Calculated properties

Compound; System; Functional; Remark; Result
the gas-phase reaction ZrCl3(NEtMe) → ZrCl3 + NEtMe; -; ωB97M(2)//PBE0-D3(BJ); not checked against measurements; BDE at 298 K 383.4 kJ mol⁻¹
gas-phase reaction SnCl3(hfac) → SnCl3 + hfac; hfac: hexafluoroacetylacetonato; r2SCAN-D4//PBE0-D3(BJ); not checked against measurements; BDE at 298 K 285.8 kJ mol⁻¹
gas-phase reaction Zn(GeH3)Cl → ZnCl + GeH3; -; r2SCAN-D4//PBE0-D3(BJ); -; BDE at 298 K 279.2 kJ mol⁻¹
gas-phase reaction Ti(C5Me5)(NMe2)3 → Ti(C5Me5)(NMe2)2 + NMe2; -; ωB97M(2)//PBE0-D3(BJ); not checked against measurements; BDE at 298 K 285.2 kJ mol⁻¹
the gas-phase reaction Mo(CO)5(py) → Mo(CO)5 + pyridine; py: pyridine; CCSD(T)//PBE0-D3(BJ); -; BDE at 298 K 144.3 kJ mol⁻¹
gas-phase reaction SnH3(OtBu) → SnH2(OtBu) + H; -; PBE0-D3(BJ); -; "BDE at 298 K 295.9 kJ mol⁻¹; ΔrS(298 K, 1 bar) 118 J/(mol K)"
the gas-phase reaction Ag(hfac)(PH3) → Ag(hfac) + PH3; hfac: hexafluoroacetylacetonato; PBE0-D3(BJ); not checked against measurements; "BDE at 298 K 127.0 kJ mol⁻¹; ΔrS(298 K, 1 bar) 125 J/(mol K)"
the gas-phase reaction Co(C2Me2)(CO)2(NO) → Co(C2Me2)(CO)(NO) + CO; C2Me2: 2-butyne; PBE0-D3(BJ); "this method missed its lab check; the functionals disagree widely"; "BDE at 298 K 66.3 kJ mol⁻¹; ΔrS(298 K, 1 bar) 144 J/(mol K)"
gas-phase reaction GaMe2(NC4H8) → GaMe2 + NC4H8; NC4H8: pyrrolidino; CCSD(T)//PBE0-D3(BJ); not checked against measurements; BDE at 298 K 340.6 kJ mol⁻¹
gas-phase reaction GeCl3(OtBu) → GeCl3 + OtBu; -; CCSD(T)//PBE0-D3(BJ); not checked against measurements; BDE at 298 K 376.9 kJ mol⁻¹
gas-phase reaction SiCl3(NH2) → SiCl2(NH2) + Cl; -; ωB97M-V//PBE0-D3(BJ); -; "BDE at 298 K 471.0 kJ mol⁻¹; ΔG_rxn at 298 K and 1 bar 429 kJ mol⁻¹; ΔG_rxn at 500 K and 1 bar 401 kJ mol⁻¹; ΔG_rxn at 700 K and 1 bar 372 kJ mol⁻¹"
gas-phase reaction Ti(OMe)4 → Ti(OMe)3 + OMe; -; r2SCAN-D4//PBE0-D3(BJ); not checked against measurements; BDE at 298 K 392.0 kJ mol⁻¹
gas-phase reaction GaH2(OSiMe3) → GaH2 + OSiMe3; -; ωB97M(2)//PBE0-D3(BJ); not checked against measurements; BDE at 298 K 471.8 kJ mol⁻¹
gas-phase reaction MoI4 → MoI3 + I; -; ωB97M-V//PBE0-D3(BJ); unsure, as CCSD(T) disagrees; "BDE at 298 K 190.9 kJ mol⁻¹; ΔG_rxn at 298 K and 1 bar 148 kJ mol⁻¹; ΔG_rxn at 500 K and 1 bar 116 kJ mol⁻¹; ΔG_rxn at 700 K and 1 bar 85 kJ mol⁻¹"
gas-phase reaction TiCl3(NEtMe) → TiCl3 + NEtMe; -; CCSD(T)//PBE0-D3(BJ); not checked against measurements; BDE at 298 K 323.5 kJ mol⁻¹
gas-phase reaction ReCp(vtms)(CO)2 → ReCp(CO)2 + SiMe3(vinyl); vtms: vinyltrimethylsilane; ωB97M-V//PBE0-D3(BJ); not checked against measurements; "BDE at 298 K 224.6 kJ mol⁻¹; ΔG_rxn at 298 K and 1 bar 165 kJ mol⁻¹; ΔG_rxn at 500 K and 1 bar 123 kJ mol⁻¹; ΔG_rxn at 700 K and 1 bar 82 kJ mol⁻¹"
the gas-phase reaction GeMe3(NEt2) → GeMe3 + NEt2; -; PBE0-D3(BJ); not checked against measurements; "BDE at 298 K 294.1 kJ mol⁻¹; ΔrS(298 K, 1 bar) 188 J/(mol K)"
gas-phase reaction Fe(acnac)3 → Fe(acnac)2 + acnac; acnac: 4-methylamino-3-penten-2-onato; r2SCAN-D4//PBE0-D3(BJ); "not checked against measurements; the functionals disagree widely; a ground state's spin is unsure"; BDE at 298 K 220.0 kJ mol⁻¹
gas-phase reaction NbF → Nb + F; -; r2SCAN-D4//PBE0-D3(BJ); "not checked against measurements; spin-orbit coupling is treated only roughly"; BDE at 298 K 561.2 kJ mol⁻¹
gas-phase reaction SnH2F2 → SnHF2 + H; -; ωB97M-V//PBE0-D3(BJ); -; "BDE at 298 K 305.2 kJ mol⁻¹; ΔG_rxn at 298 K and 1 bar 269 kJ mol⁻¹; ΔG_rxn at 500 K and 1 bar 243 kJ mol⁻¹; ΔG_rxn at 700 K and 1 bar 217 kJ mol⁻¹"
gas-phase reaction Ag(iPr-amd) → Ag + iPr-amd; iPr-amd: N,N'-diisopropylacetamidinato; r2SCAN-D4//PBE0-D3(BJ); not checked against measurements; BDE at 298 K 186.4 kJ mol⁻¹
gas-phase reaction Ir(Me-amd)(chd) → Ir(Me-amd) + chd; Me-amd: N,N'-dimethylacetamidinato, chd: 1,3-cyclohexadiene; CCSD(T)//PBE0-D3(BJ); not checked against measurements; BDE at 298 K 417.2 kJ mol⁻¹
gas-phase reaction Sc(mmp)3 → Sc(mmp)2 + mmp; mmp: 1-methoxy-2-methyl-2-propoxo; r2SCAN-D4//PBE0-D3(BJ); not checked against measurements; BDE at 298 K 511.6 kJ mol⁻¹
gas-phase reaction Ti(OMe)3(OiPr) → Ti(OMe)2(OiPr) + OMe; -; CCSD(T)//PBE0-D3(BJ); not checked against measurements; BDE at 298 K 399.5 kJ mol⁻¹
gas-phase reaction Hf(NHtBu)(OMe)3 → Hf(OMe)3 + NHtBu; -; CCSD(T)//PBE0-D3(BJ); not checked against measurements; BDE at 298 K 411.8 kJ mol⁻¹
gas-phase reaction IrCp(CO)(thf) → IrCp(thf) + CO; thf: tetrahydrofuran; ωB97M-V//PBE0-D3(BJ); not checked against measurements; "BDE at 298 K 258.7 kJ mol⁻¹; ΔG_rxn at 298 K and 1 bar 207 kJ mol⁻¹; ΔG_rxn at 500 K and 1 bar 171 kJ mol⁻¹; ΔG_rxn at 700 K and 1 bar 136 kJ mol⁻¹"
gas-phase reaction GeH3F → GeH2F + H; -; ωB97M-V//PBE0-D3(BJ); -; "BDE at 298 K 349.1 kJ mol⁻¹; ΔG_rxn at 298 K and 1 bar 311 kJ mol⁻¹; ΔG_rxn at 500 K and 1 bar 285 kJ mol⁻¹; ΔG_rxn at 700 K and 1 bar 258 kJ mol⁻¹"
gas-phase reaction Hf(NEt2)4 → Hf(NEt2)3 + NEt2; -; r2SCAN-D4//PBE0-D3(BJ); not checked against measurements; BDE at 298 K 360.0 kJ mol⁻¹
the gas-phase reaction Ir(CO)3(NO) → Ir(CO)2(NO) + CO; -; ωB97M-V//PBE0-D3(BJ); not checked against measurements; "BDE at 298 K 110.9 kJ mol⁻¹; ΔG_rxn at 298 K and 1 bar 62 kJ mol⁻¹; ΔG_rxn at 500 K and 1 bar 28 kJ mol⁻¹; ΔG_rxn at 700 K and 1 bar -5 kJ mol⁻¹"
gas-phase reaction TaF4(OiPr) → TaF3(OiPr) + F; -; ωB97M-V//PBE0-D3(BJ); -; "BDE at 298 K 581.2 kJ mol⁻¹; ΔG_rxn at 298 K and 1 bar 540 kJ mol⁻¹; ΔG_rxn at 500 K and 1 bar 511 kJ mol⁻¹; ΔG_rxn at 700 K and 1 bar 482 kJ mol⁻¹"
gas-phase reaction SiH2(NHtBu)2 → SiH2(NHtBu) + NHtBu; -; PBE0-D3(BJ); not checked against measurements; "BDE at 298 K 397.9 kJ mol⁻¹; ΔrS(298 K, 1 bar) 209 J/(mol K)"
gas-phase reaction Ag(OEt) → Ag + OEt; -; r2SCAN-D4//PBE0-D3(BJ); not checked against measurements; BDE at 298 K 170.2 kJ mol⁻¹